Computed values

Within rev-vdW-DF2, O3-NiO$_2$ is found to have a shortest Ni-Ni distance of 2.806 Å, a shortest Ni-O distance of 1.875 Å and a shortest O-O distance of 2.487 Å.
Within r2SCAN, the Ni-on-Al substitutional defect at a CsCl-type NiAl Σ5 (210)[001] symmetric tilt CSL boundary (5.45 solute atoms per nm²) is found to have a shortest Ni-Ni distance of 2.54 Å, a shortest Ni-Al distance of 2.60 Å, a Bader charge of the Ni solute of -0.46 e and an expansion normal to the boundary, relative to the clean one of -0.16 Å.
tetragonal NiZn was studied in rev-vdW-DF2, where its shortest Ni-Ni distance equals 2.693 Å, its shortest Ni-Zn distance equals 2.510 Å and its shortest Zn-Zn distance equals 2.693 Å.
Within r2SCAN, the twin boundary in NiSi (MnP-type, twin plane (310)) is found to have a shortest Ni-Ni distance of 2.36 Å, a shortest Ni-Si distance of 2.17 Å and a shortest Si-Si distance of 2.50 Å.
Within r2SCAN, the Σ11 (113)[1-10] symmetric tilt grain boundary in fluorite NiSi2 is found to have a shortest Ni-Ni distance of 3.69 Å, a shortest Ni-Si distance of 2.25 Å and a shortest Si-Si distance of 2.40 Å.